formula  space group  case  method  remark  result  experiment
hexagonal Ti4C2SSe  No. 187  -  DFT (r2SCAN)  -  density of states within about 0.4 eV of the Fermi level 0.312 states/eV per atom  -
rhombohedral Sc2Pd4ZnIn  No. 166  Ta on the Sc site, 1 out of 8  WC  -  density of states within about 0.4 eV of the Fermi level 0.557 states/eV per atom  -
trigonal Co2AlSi2  No. 164  W on the Co site, 1 out of 12  GAM  -  density of states within about 0.4 eV of the Fermi level 0.414 states/eV per atom  -
Au8In3  C2/m  Sn substituting for In (next to 11 Au and 1 In), 1 in 9  HSE12  -  density of states within about 0.4 eV of the Fermi level 0.229 states/eV per atom  -
tetragonal Ti3Au5  No. 123  Nb on the Ti site (next to 10 Au), 8.33% Nb doping  DFT-PBEsol  -  density of states within about 0.4 eV of the Fermi level 0.852 states/eV per atom; spin polarisation near the Fermi level 2.43 %; net spin moment of the cell 1.42 μB; largest spin moment on one atom 0.347 μB  -
hexagonal SrPdAg4  No. 187  Li on the Pd site, 1 out of 6  DFT-PBEsol  -  density of states within about 0.4 eV of the Fermi level 0.330 states/eV per atom  -
orthorhombic WAlO4  No. 65  In on the W site, 1 out of 4  DFT (r2SCAN)  doubtful: a missing or small moment may come from starting with too little spin, or none  density of states within about 0.4 eV of the Fermi level 0.122 states/eV per atom  -
TaW4Si10  I4/mmm  -  hybrid DFT (HSE06)  -  density of states within about 0.4 eV of the Fermi level 0.131 states/eV per atom  -
L12 Au3Cu  -  Hf on the Au site, 1 out of 24  N12  -  density of states within about 0.4 eV of the Fermi level 0.338 states/eV per atom  -
tetragonal Ba2Ga3Al4Ge  No. 115  neutral Ga vacancy (4-fold site), 40 atoms per supercell  DFT-PBEsol  -  density of states within about 0.4 eV of the Fermi level 0.300 states/eV per atom  -
tetragonal VCr2Mn3  No. 123  Co on the Cr site, 1 out of 8  DFT-PBEsol  -  density of states within about 0.4 eV of the Fermi level 1.202 states/eV per atom; spin polarisation near the Fermi level -6.62 %; net spin moment of the cell 2.266 μB; largest spin moment on one atom 1.517 μB  -
C15 ZrMo2  No. 227  Nb on the Zr site, 1 out of 8  rVV10  -  density of states within about 0.4 eV of the Fermi level 0.642 states/eV per atom  -
tetragonal Pd7AgSe2  No. 139  neutral Pd vacancy (12-fold site), 30 atoms per supercell  DFT (r2SCAN)  -  density of states within about 0.4 eV of the Fermi level 0.610 states/eV per atom  -
xifengite (Fe5Si3)  -  -  DFT (r2SCAN)  -  density of states within about 0.4 eV of the Fermi level 0.700 states/eV per atom; spin polarisation near the Fermi level -61.60 %; largest spin moment on one atom 2.326 μB  ordered moment 1.55 μB (Mn5Si3 type, for Fe, other of two inequivalent Fe sites)
orthorhombic Y3GaO  No. 63  Si on the Ga site, 1 out of 6  DFT (r2SCAN)  -  density of states within about 0.4 eV of the Fermi level 0.681 states/eV per atom  -
tetragonal Ta2CuAl5  No. 123  neutral Al vacancy (next to 8 Al and 4 Ta), 32 atoms per supercell  r2SCAN+SOC  -  density of states within about 0.4 eV of the Fermi level 0.654 states/eV per atom  -
tetragonal Hf2Si  No. 140  Nb on the Hf site, 25% Nb doping  HSE12+SOC  -  density of states within about 0.4 eV of the Fermi level 0.323 states/eV per atom  -
rhombohedral Zr6O3N  No. 146  -  DFT-PBEsol  -  density of states within about 0.4 eV of the Fermi level 0.414 states/eV per atom; energy of mixing from Zr3O2 and Zr3N2 in the R-3c structure -11.05 meV/atom  -
rhombohedral Mg4Ta3MnN8  No. 166  neutral Mg vacancy (site 2 of 2), 32 atoms per supercell  hybrid DFT (HSE06)  -  density of states within about 0.4 eV of the Fermi level 0.064 states/eV per atom; spin polarisation near the Fermi level 60.36 %; net spin moment of the cell 9.905 μB; largest spin moment on one atom 4.203 μB  -
1T-ZrTe2  No. 164  Ir on the Zr site, 1 out of 9  rVV10  -  density of states within about 0.4 eV of the Fermi level 0.303 states/eV per atom  -
tetragonal CaRuCoSi2  No. 119  neutral Co self-interstitial, 25 atoms per supercell  r2SCAN+rVV10  -  density of states within about 0.4 eV of the Fermi level 0.500 states/eV per atom  -
tetragonal Ba4SnP  No. 123  -  DFT-PBEsol  -  density of states within about 0.4 eV of the Fermi level 0.603 states/eV per atom  -
tetragonal MgLa2Pd3As4  No. 115  neutral Pd vacancy (4-fold site), 40 atoms per supercell  r2SCAN-L  -  density of states within about 0.4 eV of the Fermi level 0.350 states/eV per atom  -
orthorhombic W2MoGe3Si3  No. 42  Zn on the Si site (next to 1 Ge, 4 Mo, 4 Si and 1 W), 1 out of 12  DFT (r2SCAN)  -  density of states within about 0.4 eV of the Fermi level 0.228 states/eV per atom  -